Calculated properties

RbLiZn3O4 [Cm] / r2SCAN / computed band-gap energy 2.28 eV
Au4Sn3GeAs4 [P1] / r2SCAN (remark: doubtful: the gap is so narrow that the bands may be crossed or inverted) / computed band-gap energy 0.12 eV
InGa3Te2S2 [P3m1] / PBE0-1/3 / computed band-gap energy 1.84 eV
Ru4GeSi3 [R3] / rev-vdW-DF2 / computed band-gap energy 0.18 eV